DFT results

| Compound | System | Method | Remark | Core-level N 1s binding-energy shift (relative to N bonded to 2 C and Hf in gaseous HfCp(NMe2)3, a mean over 3 such atoms) [eV] |
|---|---|---|---|---|
| amorphous InGaZnO₄ with 6.9 OH groups/nm² | N atom (bonded to 2 C and Hf, and to Ga of the surface) of intact adsorbed HfCp(NMe2)3, adsorbate coverage of 0.86 per nm² | HSE06 ΔSCF on r2SCAN+rVV10 geometries | not checked against measurements; one small patch, and a learned potential made the glass; the surface is metastable, as it has a lower form | 0.50 |